PBEsol gives substitutional Hf on the Y site (Hf_Y) in CaCu5-type Ni5Y (1/6 substitution) a substitutional energy of 0.12 eV.
PBE0@PBE gives the (001) face of hafnium tin oxide (HfSnO4) [P2_1/c] (5.4-Å-thick slab) a calculated energy band gap of 4.79 eV.
LAK predicts that a neutral Li-on-Bi antisite (Li_Bi) in lithium bismuth selenide (LiBiSe2) [R-3m] (28-atom supercell) has a calculated largest energy gap near the Fermi level of 1.998 eV and a calculated E_gap (HOMO-LUMO) of 0.000 eV.
PBEsol predicts that the (110) face of CsCl-type InPd (11.5-Å-thick slab) has an electronic DOS in a window of about ±0.2 eV centered on the Fermi energy of 0.431 states/eV per atom.